Computed values

low-temperature monoclinic bismuth phosphate, C replacing O (CO), 4e Wyckoff site, (x, y, z) = (0.35, 0.6, 0.04); DD-RSH-CAM (remark: further charges may be stable); transition level above valence band (+4/0) 3.61 eV; transition level below conduction band (+4/0) 2.88 eV; transition level above valence band (0/-2) 3.62 eV; transition level below conduction band (0/-2) 2.87 eV
AgBiCr₂O₈ [No. 82], (112)-oriented surface, terminated by O over O, O and O and, on the other side, terminated by O over O and O; DFT (r2SCAN); mean surface energy 0.33 J/m²; mean tensile surface stress averaged over directions 0.1 N/m